- Ba<sub>6</sub>Mg<sub>7</sub>H<sub>26</sub> (#71): DFT-r2SCAN E<sub>form</sub> -0.49 eV atom⁻¹
- Li<sub>2</sub>C<sub>2</sub> (#71): DFT-r2SCAN E<sub>form</sub> -0.08 eV atom⁻¹ [observed: formation enthalpy = -59.5 kJ/mol (orthorhombic, 298.15 K)]
- Fe2Ga2S5 (P-3m1): r2SCAN+rVV10 E<sub>form</sub> -0.65 eV atom⁻¹
- HgCdTeS (R3m): r2SCAN+rVV10 E<sub>form</sub> -0.39 eV atom⁻¹
- KBiP2S6 (P2_1, #4): DFT-r2SCAN E<sub>form</sub> -0.63 eV atom⁻¹
- ordered MgSn<sub>0.5</sub>Si<sub>0.5</sub>N<sub>2</sub> (#121): DFT-r2SCAN E<sub>form</sub> -0.86 eV atom⁻¹
- NaAlP<sub>2</sub>S<sub>6</sub> (#43): DFT-r2SCAN E<sub>form</sub> -0.78 eV atom⁻¹
- YSbSe<sub>3</sub> (#11): r2SCAN+rVV10 E<sub>form</sub> -1.21 eV atom⁻¹
- thenardite (Na<sub>2</sub>SO<sub>4</sub>) (#70): DFT-r2SCAN E<sub>form</sub> -1.97 eV atom⁻¹ [observed: formation enthalpy = -1387 kJ/mol (thenardite)]
- AgZr2(PO4)3 (R-3c): DFT-r2SCAN E<sub>form</sub> -2.75 eV atom⁻¹
- Ti<sub>2</sub>ZnO (#63): DFT-r2SCAN E<sub>form</sub> -1.47 eV atom⁻¹
- CuU3O10 (P-1): DFT-r2SCAN E<sub>form</sub> -2.89 eV atom⁻¹